Computed values

| Formula | Case | Functional | Remark | Core-level C 1s binding energy (from the vacuum level of the adsorbate-free surface, calibrated to one measured line) [eV] |
|---|---|---|---|---|
| α-cristobalite SiO2 (101) with silanol number αOH = 4.9 nm⁻² (single silanols) | C atom (in C10H10LaO3; bonded to H, 2 C and La; C-C 1.42 to 1.51 Å, C-La 2.68 Å) of the adsorbed product of the step O-La(C5H5)2* + O3 → O-La(C5H5)(C5H5O3)* (earlier: LaCp3 binds at O-H and loses Cp as CpH), 0.61 nm⁻² coverage | HSE06 ΔSCF on r2SCAN+rVV10 geometries | its lab check passed, but had no case like this; the product may have lower forms | 288.52 |
| amorphous HfO2 with 6.7 F per nm² | C atom (bonded to H and 2 C) of intact adsorbed hexafluoroacetylacetone (enol), coverage 0.84 per nm² | PBEsol ΔSCF on r2SCAN+rVV10 geometries | its lab check passed, but had no case like this; one small patch, and a learned potential made the glass; the surface is metastable, as it has a lower form; a bond of the surface opens | 290.47 |